{"compound": "RuIn2", "space_group": "No. 123", "method": "HISS", "density of states within about 0.4 eV of the Fermi level [states/eV per atom]": 0.334}
{"compound": "CdI2", "system": "silver incorporated on the cadmium sublattice (Ag(Cd)) in a sheet, substitution level 1/16", "method": "HISS", "electron affinity [eV]": 6.5}
{"compound": "Au3Bi5Sb", "space_group": "P31m", "system": "(10-10) surface, 17.6 Å film", "method": "vdW-DF-cx", "density of states within about 0.2 eV of the Fermi level [states/eV per atom]": 0.494}
{"compound": "PdCuAgAu5", "space_group": "No. 15", "method": "r2SCAN", "remark": "doubtful: the k-mesh, or the interpolation on it, may be too coarse", "lattice constant a [Å]": 5.672, "lattice constant b [Å]": 16.46, "lattice constant c [Å]": 5.656}